Computed values

At the r2SCAN on HSE06 geometries level, chromium replacing silicon (Cr_Si) in β-Si3N4 (charge +1, spin 1/2, about Cs symmetry, nucleus: N with 2 Si at 1.76 Å and 1 Cr at 1.79 Å, 1.79 Å from the atom with the most spin) (remark: in a test radical the isotropic part was over 25% off the all-electron value) shows an isotropic ¹⁴N hyperfine coupling a of -1.98 MHz and an axial ¹⁴N hyperfine coupling b (A∥ = a + 2b) of 3.37 MHz.